DFT results

compound; space group; method; average partial charge on yttrium by Bader partitioning [e]; average partial charge on nickel by Bader partitioning [e]; average partial charge on tin by Bader partitioning [e]
Sn3Ni2Y2; Cmcm; r²SCAN; 1.60; -0.51; -0.73